Computed values

PBE gives a (100) film of Fe2Co4Ni (about 10 Å thick (on the ordered crystal's own axes)) a work function of 4.5 eV. r²SCAN gives a (001)-oriented film of TiCu (about 12 Å thick, with tungsten in place of the outermost titanium) a work function of 5.0 eV. PBEsol gives a (111)-oriented film of ScIr₃ (about 9 Å thick, with lithium in place of the outermost scandium) a work function of 4.8 eV. r2SCAN+rVV10 predicts that a (001)-oriented surface of alpha-ZrSi (t_film = 7.9 Å) has a work function of 4.0 eV. PBEsol gives the (110) surface of BaSrCa8 in P4/m (12.4 Å film) a work function of 2.8 eV. PBE gives a (100)-oriented surface of NiPb₃P₄ in I4̄2m (t_film = 14.8 Å) a work function of 4.2 eV. PBE predicts that a neutral Bi-on-Te antisite (next to 3 Bi and 3 Sb) in a sheet of BiSbTe3 (20-atom cell) has a work function of 5.0 eV. PBEsol gives a (100)-oriented surface of Sc₂In₂AlN₅ in C2/m (t_film = 18.3 Å) a work function of 5.1 eV. WC gives a (100)-oriented surface of CoFe in Cmmm (t_film = 8.3 Å) a work function of 3.6 eV. r2SCAN+rVV10 predicts that a (001)-oriented surface of Co₂Cu in P2/m (t_film = 12.1 Å) has a work function of 5.0 eV. r²SCAN predicts that the (001) surface of MnP-type NiSi in Pnma (8.4 Å film) has a work function of 4.5 eV. Experiment gives NiSi (Pnma) a work function of 4.84 eV (approximate value). PBEsol predicts that a (001)-oriented surface of pyrite-type PtBi₂ (t_film = 13.4 Å) has a work function of 4.1 eV. PBEsol gives a (111)-oriented surface of Au in Fm3̄m (t_film = 4.7 Å) a work function of 5.6 eV. In the lab, it shows a work function of 5.3 eV (single crystal, (111) face). r²SCAN predicts that a (110)-oriented surface of WSnTe₄ in Imma (t_film = 5.6 Å) (remark: doubtful) has a work function of 5.0 eV. PBE gives a (001)-oriented film of TaC (~11 Å thick) a work function of 3.4 eV. PBE gives a (100)-oriented surface of epsilon-Ag₃Sn (t_film = 4.9 Å) a work function of 4.3 eV.